formula	symmetry	theory	shear modulus μ [GPa]	Young's modulus [GPa]	measured
Na2Se3Zr	C2/m	r2SCAN+rVV10	28	68	-
HfN5Zr5	C2/m	r2SCAN	124	316	-
Mg7RuBe8Si16P32	P1	r2SCAN	38	100	-
Mn3ReO6	Pc	r2SCAN	55	144	-
Er2InTe	Cmcm	r2SCAN	37	95	-
Si3Sr2	P21/m	r2SCAN	35	85	-
GeSiZr	Cmcm	r2SCAN	90	218	-
Zr3Ru4In	Im-3m	r2SCAN	92	238	-
Cs2F7W	Pnma	r2SCAN+U	6	16	-
SmRh4Sn6	I-42m	r2SCAN	54	142	-
alpha-WB	I41/amd	r2SCAN	221	551	WB (β, orthorhombic Bf CrB-type, Cmcm): Young's modulus 608 GPa
Rb2UO4	I4/mmm	r2SCAN+rVV10	27	70	-
Nb4NiSn2	I4/mcm	r2SCAN	63	161	-
ZrTe	P4/nmm	r2SCAN	31	75	-
In8NiY2	P4/mmm	r2SCAN	30	79	-
Cs3Co(NO2)6	Fm-3	r2SCAN+rVV10	12	32	-
Hf4ZnN2	R-3m	r2SCAN	106	263	-
Pt7Sc	Fm-3m	r2SCAN	71	193	-
CGe3Zr5	P63/mcm	r2SCAN	94	230	-
YHf3N4	Pm-3m	r2SCAN+rVV10	176	431	-
double perovskite BiLuO6Sr2	-	r2SCAN+rVV10	74	188	-
Al2Co3Sc	P-3m1	r2SCAN	96	231	-
HgSb2	P-3m1	r2SCAN+rVV10	17	44	-
L12 Pd3Ti	-	r2SCAN	93	241	-
ErTe2Tl	R-3m	r2SCAN+rVV10	23	57	-
HfNbB3	Cmcm	PBEsol	234	544	-
ferroelectric Al2BaO4	-	r2SCAN	42	109	-
Er2C2Se	C2/c	r2SCAN	43	112	-
Nd3ZnN	Pm-3m	r2SCAN	49	120	-
Cd3GeK2P4	P-3m1	r2SCAN	25	62	-
GdHf2N3	P-3m1	r2SCAN	160	390	-
Ho2I2Sn	R-3m	r2SCAN+rVV10	15	38	-